DFT results

[r2SCAN meta-GGA] NiLa2Si2 [C2/m]: absorption of a small sphere in water (400 to 700 nm) = 15 μm²/μm³, absorption of a small sphere in water (700 to 1350 nm) = 5.8 μm²/μm³
[r2SCAN meta-GGA] ZnLi2Rb3F9 [P-3m1]: absorption of a small sphere in water (400 to 700 nm) = 13 μm²/μm³, absorption of a small sphere in water (700 to 1350 nm) = 12 μm²/μm³
[r2SCAN meta-GGA] DyZnIn [P63/mmc]: absorption of a small sphere in water (400 to 700 nm) = 17 μm²/μm³, absorption of a small sphere in water (700 to 1350 nm) = 6.5 μm²/μm³
[r2SCAN meta-GGA] SnGaCu4 [Cmcm]: absorption of a small sphere in water (400 to 700 nm) = 16 μm²/μm³, absorption of a small sphere in water (700 to 1350 nm) = 2.5 μm²/μm³